| Compound | Space group | System | Method | Co-O bond length (most elongated bond of this type) under a tensile strain of 12.5% [Å] | Co-O bond length (most elongated bond of this type) under a tensile strain of 15% [Å] | Co-O bond length (most elongated bond of this type) under a tensile strain of 17.5% [Å] | Co-O bond length (most elongated bond of this type) under a tensile strain of 20% [Å] | Co-O bond length (most elongated bond of this type) under a tensile strain of 22.5% [Å] | Co-O bond length (most elongated bond of this type) under a tensile strain of 25% [Å] |
|---|---|---|---|---|---|---|---|---|---|
| CoPtO$_2$ | R$\bar{3}$m | delafossite structure, in tension along [10-10], other stresses relaxed | r²SCAN | 2.021 | 2.058 | 2.101 | 2.150 | 2.205 | 2.266 |